According to ωB97M-V//ωB97X-D3(BJ), the gas-phase abstraction Ti(CH3)2Cp2 + OH → Ti(CH2)(CH3)Cp2 + H2O (remark: this method missed its lab check on transition metals' reaction enthalpies) has a reaction enthalpy at 298 K of -85.0 kJ/mol, a Gibbs energy of reaction at 100 °C and 1 bar of -90.0 kJ/mol, a Gibbs energy of reaction at 200 °C and 1 bar of -91.4 kJ/mol, a Gibbs energy of reaction at 300 °C and 1 bar of -92.9 kJ/mol and a Gibbs energy of reaction at 400 °C and 1 bar of -94.3 kJ/mol.

At the ωB97M-V//ωB97X-D3(BJ) level, the gas-phase ligand exchange W((CH3)3CN)2(N(CH3)2)2 + SiH2Cl2 → W((CH3)3CN)2(N(CH3)2)Cl + SiH2ClN(CH3)2 (remark: not checked against measurements) shows a reaction enthalpy at 298 K of -46.2 kJ/mol, a Gibbs energy of reaction at 100 °C and 1 bar of -49.2 kJ/mol, a Gibbs energy of reaction at 200 °C and 1 bar of -50.1 kJ/mol, a Gibbs energy of reaction at 300 °C and 1 bar of -50.9 kJ/mol and a Gibbs energy of reaction at 400 °C and 1 bar of -51.8 kJ/mol.

According to PW6B95-D3(BJ)//ωB97X-D3(BJ), the gas-phase ligand exchange AlH(CH3)2 + Si(CH3)3(N(CH3)2) → Al(N(CH3)2)(CH3)2 + SiH(CH3)3 (remark: not checked against measurements) has a reaction enthalpy at 298 K of -42.4 kJ/mol.

According to r2SCAN-D4//ωB97X-D3(BJ), the gas-phase ligand-exchange reaction ReF6 + TiCl4 → ReClF5 + TiCl3F (remark: not checked against measurements; strong spin-orbit coupling is left out) has a reaction enthalpy at 298 K of -17.9 kJ/mol.

According to ωB97M-V//ωB97X-D3(BJ), the gas-phase ligand-exchange reaction HfH3F + SiH4 → HfH4 + SiH3F (remark: not checked against measurements) has a reaction enthalpy at 298 K of 129.0 kJ/mol, a Gibbs energy of reaction at 100 °C and 1 bar of 129.1 kJ/mol, a Gibbs energy of reaction at 200 °C and 1 bar of 129.2 kJ/mol, a Gibbs energy of reaction at 300 °C and 1 bar of 129.3 kJ/mol and a Gibbs energy of reaction at 400 °C and 1 bar of 129.4 kJ/mol.

According to CCSD(T)//ωB97X-D3(BJ), the gas-phase protolysis Ni(CH2CHCH2)2 + CH3C(O)OH → Ni(CH2CHCH2)(CH3C(O)O) + CH3CHCH2 (remark: the same calculation in ωB97M-V missed its lab check on transition metals' reaction enthalpies; a large T1 diagnostic) has a reaction enthalpy at 298 K of -43.0 kJ/mol.

At the CCSD(T)//ωB97X-D3(BJ) level, the protolytic elimination of HCl from Ta(CH3)3ClF + HF to form Ta(CH3)3F2 in the gas phase (remark: the same calculation in ωB97M-V missed its lab check on transition metals' reaction enthalpies) shows a reaction enthalpy at 298 K of -30.1 kJ/mol.

At the PW6B95-D3(BJ)//ωB97X-D3(BJ) level, the formation of RhH2(SiH3)(PF3)3 from RhH(PF3)3 and SiH4 by gas-phase oxidative addition (remark: the same calculation in ωB97M-V missed its lab check on transition metals' reaction enthalpies) shows a reaction enthalpy at 298 K of -71.9 kJ/mol.